Compound; Space group; Method; Remark; Result
Ba2Lu2O5; P4/mmm; DFT-r2SCAN; has imaginary modes; "most negative vibrational frequency of the lattice -92 cm⁻¹; frequency of the highest phonon mode 767 cm⁻¹; ωLO,max at Γ 767 cm⁻¹"
HfMoP; P-62m, no. 189; DFT-r2SCAN; -; "temperature coefficient of resistivity at 300 K 0.38 % per K; resistivity ρ at T = 77 K 5.6 μΩ-cm; 8 nm wire resistivity at 300 K along the best of three axes 44 μΩ-cm; current-weighted average electron MFP ⟨ℓ⟩ at 300 K 6.8 nm; transport relaxation time τtr (Drude model, 300 K) 16 fs; electronic thermal conductivity LσT at 300 K (Wiedemann–Franz) 17 W m⁻¹ K⁻¹"